First-principles data

| compound | space group | method | result | experiment |
|---|---|---|---|---|
| Sc$_3$PuS$_6$ | P2$_1$/m | r2SCAN | electron effective mass 1.90 mₑ | - |
| Sr$_3$Pd$_7$Sb$_2$ | P2/m | r2SCAN | L* (CIELAB colour) 75; a* value 0.00; CIELAB b* (+ yellow, − blue) 0.00; C*$_{ab}$ 0.00 | - |
| K$_2$TlDyI$_6$ | R3 | r2SCAN+rVV10 | average volume per atom 45.5 Å3/atom | - |
| cubic ye'elimite (C4A3$) | - | r2SCAN shifted to the HSE06 gap | refractive index extrapolated to infinite wavelength 1.55; ε$_∞$ 2.41; refractive index at a wavelength of 589 nm 1.56; Abbe number 61; energy at which direct absorption first reaches 1 per micrometre 6.66 eV; calculated onset–gap separation (E$_{onset}$ − E$_{gap}$) 0.83 eV | Ca4Al6O12(SO4) (cubic, distorted sodalite type, I4132): refractive index = 1.569 (at 589 nm) |